Computed values

1. a free-standing (111) film of 3 cation layers cut from polar orthorhombic (Pca21) ZrO2, polar axis c, bare: LDA on r²SCAN+rVV10 geometries (remark: not checked against measurements) energy of the uncleaved crystal above the bulk monoclinic phase (space group P21/c) 40.1 meV per cation, vacuum level of the positively polarized surface relative to the negatively polarized surface -0.71 eV
2. amorphous mixed oxide of indium, gallium and zinc in the atomic proportions 1:1:4, O atom (bonded to 1 In and 3 Zn; 2.78 Å from the defect) at an O vacancy (charge +2; the missing O was bonded to 1 In and 3 Zn; nearest metals Zn at 1.9 Å, Zn at 2.1 Å, In at 2.2 Å, Zn at 2.5 Å and Zn at 3.6 Å): DFT-r2SCAN (remark: such values missed their lab check; a learned potential made the glass) C_Q(¹⁷O) -1.34 MHz, EFG asymmetry parameter η 0.65
3. gaseous NbO(OH)⁻, quartet, anion of: hydroxooxoniobium: r²SCAN-D4//ωB97X-D3(BJ) (remark: the doublet is spin-contaminated, so the true gap may differ much; a ground state's spin is unsure) doublet–quartet electronic energy gap (ED − EQ) 0.19 eV
4. H_i near the a-HfO₂/a-InGaZn₄O₇ interface, 3.4 Å inside a-InGaZn₄O₇ from interface 1, coordinated by 1 O (q = +1) or 2 Zn (q = -1): DFT-r2SCAN (remark: one site in one model; shallow levels aren't counted) stable charge state q for any EF in the a-InGaZn₄O₇ gap 1 e
5. clean Ru(0001) surface, C atom (bonded to H and 2 C, and to Ru of the surface; one of 3 alike) of intact adsorbed benzene, surface coverage 0.99 nm⁻²: RPBE ΔSCF on r²SCAN+rVV10 geometries (remark: not checked against measurements) core-level C 1s binding-energy shift (relative to C bonded to H and 2 C in gaseous C6H6, after adding the adsorbate-free surface's work function) -1.13 eV
6. pair of neutral Cl and Lu atoms in vacuum, lowest electronic state found, relative to the separated-atom limit: scalar-relativistic ωB97M-V (remark: not checked against measurements) V(r = 1.3 Å) 35.64 eV, V(r = 1.4 Å) 22.37 eV, V(r = 1.5 Å) 13.23 eV, V(r = 1.6 Å) 6.845 eV, V(r = 1.8 Å) -0.721 eV, V(r = 2 Å) -4.180 eV
7. H₃PO₄-assisted hydrolysis of the Si–O bond in the silicon oxynitride cluster model Si(NHSiH₃)(OSiH₃)(OH)-OSiH₃ in aqueous solution, 3 added explicit waters, c(etchant) = 1 mol/L, along the associative path: PBE0-D3(BJ)/SMD//B3LYP-D4 (remark: this method missed its lab check) reactant-complex free energy at 25 °C, referenced to the free reactants 26.3 kJ/mol, Gibbs energy of activation Δ‡G for TS1 measured from the isolated reactants (formation of the Si-O bond, 25 °C) 62.7 kJ/mol, ΔG of the first intermediate (adduct) vs. separated reactants at 25 °C 50.2 kJ/mol, Gibbs free energy of TS2 (2 H transfers) relative to the separated reactants at 25 °C 47.3 kJ/mol, relative free energy at 25 °C of the adduct formed as the second intermediate, with the sum of the isolated reactants set to zero 32.8 kJ/mol, Gibbs free energy change at 25 °C from the separated reactants to the third transition state (2 H transfers) 74.8 kJ/mol
8. a-HfO₂ (6.7 OH/nm²), reaction O-H* + Ru(tmm)(CO)3 → O-Ru(CO)3(tmm·H)* (Ru(tmm)(CO)3 = tricarbonyl(trimethylenemethane)ruthenium) at a full inhibitor layer of bis(dimethylamino)dimethylsilane (bound by SiMe2(NMe2)2 + H* → SiC4H12N* + C2H7N; 1.7 per nm²), surface cell area 1.19 nm², p = 10 Pa: transition-state theory on r²SCAN+rVV10 (remark: not checked against measurements; one patch of a glass that a learned potential made; the product can fall back, so it assumes a further step that takes 1 s; with estimated vibrations) log10(net TOF / s⁻¹) at 150 °C, without competing reactions -27.3, log10(net TOF / s⁻¹) at 250 °C, without competing reactions -24.8, log10(net TOF / s⁻¹) at 350 °C, without competing reactions -23.2